First-principles data

Q: What does r2SCAN give for a calcium–fluorine defect pair (Ca_{Ga}–F_{i}) in GaN (net charge -2 e) (remark: such values missed their lab check)?
A: The N 1s binding energy shift relative to defect-free bulk in the initial-state approximation (single atom 2.1 Å from the defect centre) is -1.93 eV, the initial-state N 1s core-level binding-energy shift relative to the perfect crystal, averaged over 2 atoms 2.2 Å from the defect center is -2.09 eV, the N 1s binding energy shift from the defect-free crystal in the initial-state approximation, for one atom 3.1 Å from the defect centre (lower value of 2 site types at this distance) is -1.14 eV, the initial-state N 1s core-level binding energy shift relative to the pristine crystal, averaged over 2 atoms at 3.1 Å from the defect center (higher value of 2 inequivalent site types at that distance) is -1.06 eV, the N 1s binding energy shift relative to defect-free bulk in the initial-state approximation (single atom 3.3 Å from the defect centre) is -1.76 eV and the N 1s binding energy shift relative to defect-free bulk in the initial-state approximation (single atom 3.6 Å from the defect centre) is -0.48 eV.